Computed values

Task: estimate the PET-MAD, on structures that it relaxed and DFT didn't result for the (021) facet of Bi2InCu3 (space group Cmcm) (remark: on (021), nearest to Cu).
Answer: barrier to splitting gaseous H2 by a learned potential, which relaxed the structures 0.70 eV, transition-state energy for splitting H2 by a learned potential, which relaxed the structures 0.70 eV and energy of H2's fragments side by side by a learned potential, which relaxed the structures 0.25 eV

Task: estimate the PET-MAD, on structures that it relaxed and DFT didn't result for the (10-110) facet of NbTa2Ti2C5 (space group R3m) (remark: on the second side of (1 0 −1 10), next to C and Ti).
Answer: barrier to splitting gaseous H2 by a learned potential, which relaxed the structures 0.59 eV, barrier to splitting adsorbed H2 by a learned potential, which relaxed the structures 0.66 eV, transition-state energy for splitting H2 by a learned potential, which relaxed the structures 0.59 eV and energy of H2's fragments side by side by a learned potential, which relaxed the structures 0.39 eV

Q: What does PET-MAD, on structures that it relaxed and DFT didn't give for the (010) facet of YGe3 (space group Cmcm) (remark: on the Y side of (010), next to Y)?
A: The barrier to splitting gaseous H2 by a learned potential, which relaxed the structures is 0.31 eV, the barrier to splitting adsorbed H2 by a learned potential, which relaxed the structures is 0.40 eV, the transition-state energy for splitting H2 by a learned potential, which relaxed the structures is 0.31 eV and the energy of H2's fragments side by side by a learned potential, which relaxed the structures is -0.99 eV.

Q: What does PET-MAD, on structures that it relaxed and DFT didn't give for the (01-11) facet of Ga3Pt2 (space group P-3m1) (remark: on (01−11), next to Pt)?
A: The barrier to splitting gaseous H2 by a learned potential, which relaxed the structures is 0.35 eV, the transition-state energy for splitting H2 by a learned potential, which relaxed the structures is 0.35 eV and the energy of H2's fragments side by side by a learned potential, which relaxed the structures is 0.11 eV.

Task: estimate the PET-MAD, on structures that it relaxed and DFT didn't result for the (112) surface of HfCuGe (space group I4/mmm) (remark: on (112), next to Ge and Hf).
Answer: barrier to splitting gaseous H2 by a learned potential, which relaxed the structures 0.08 eV, barrier to splitting adsorbed H2 by a learned potential, which relaxed the structures 0.45 eV and transition-state energy for splitting H2 by a learned potential, which relaxed the structures 0.08 eV

Task: estimate the PET-MAD, on structures that it relaxed and DFT didn't result for the (210) facet of HgMg2 (space group Pnma) (remark: on (210), next to Mg).
Answer: barrier to splitting gaseous H2 by a learned potential, which relaxed the structures 0.77 eV, transition-state energy for splitting H2 by a learned potential, which relaxed the structures 0.77 eV and energy of H2's fragments side by side by a learned potential, which relaxed the structures -0.39 eV

Q: What does PET-MAD, on structures that it relaxed and DFT didn't give for the (11-2) facet of Ni3Fe2 (space group C2/m) (remark: on (11−2))?
A: The barrier to splitting gaseous H2 by a learned potential, which relaxed the structures is 0.00 eV.

Q: What does PET-MAD, on structures that it relaxed and DFT didn't give for the (0001) surface of Rh2AlGe2 (space group P-3m1) (remark: on (0001), nearest to Rh)?
A: The barrier to splitting gaseous H2 by a learned potential, which relaxed the structures is 0.57 eV and the transition-state energy for splitting H2 by a learned potential, which relaxed the structures is 0.57 eV.

Task: estimate the PET-MAD, on structures that it relaxed and DFT didn't result for the (20-1) facet of MoGeAs (space group C2/m) (remark: on (20−1), next to Mo).
Answer: barrier to splitting gaseous H2 by a learned potential, which relaxed the structures 0.093 eV, barrier to splitting adsorbed H2 by a learned potential, which relaxed the structures 0.31 eV, transition-state energy for splitting H2 by a learned potential, which relaxed the structures 0.09 eV and energy of H2's fragments side by side by a learned potential, which relaxed the structures 0.03 eV

Q: What does PET-MAD, on structures that it relaxed and DFT didn't give for the (201) surface of alpha-CoV2O6 (space group C2/m) (remark: on (201), next to Co and O)?
A: The barrier to splitting gaseous H2 by a learned potential, which relaxed the structures is 0.535 eV, the transition-state energy for splitting H2 by a learned potential, which relaxed the structures is 0.53 eV and the energy of H2's fragments side by side by a learned potential, which relaxed the structures is 0.14 eV.

Task: estimate the PET-MAD, on structures that it relaxed and DFT didn't result for the (221) facet of Ir5Fe3 (space group Cmmm) (remark: on (221), with the saddle 0.62 eV below the gas).
Answer: barrier to splitting gaseous H2 by a learned potential, which relaxed the structures 0.00 eV

Q: What does PET-MAD, on structures that it relaxed and DFT didn't give for the (112) facet of Ru2NiU (space group P4/mmm) (remark: on (112), with the saddle 0.61 eV below the gas)?
A: The barrier to splitting gaseous H2 by a learned potential, which relaxed the structures is 0.00 eV.